Formula & System & Functional & Remark & Isotropic O-17 hyperfine coupling of the atom with the most spin (charge state 0) [MHz] \\
\hline
interstitial H near the interface of amorphous La2O3 on amorphous HfO2 & 0.7 Å into the amorphous La2O3 from interface 1, bonded to 1 O at charge +1, bonded to 1 Hf + 2 La at charge -1 & hybrid DFT (HSE06) & one site in one model; this method missed its lab check & -106.8 \\
interstitial H near the interface of amorphous Al2O3 on ZnO(11-20) & 2.7 Å into the amorphous Al2O3 from interface 1, bonded to 1 O at charge +1, bonded to 2 Al at charge -1 & hybrid DFT (HSE06) & one site in one model; this method missed its lab check & -51.4 \\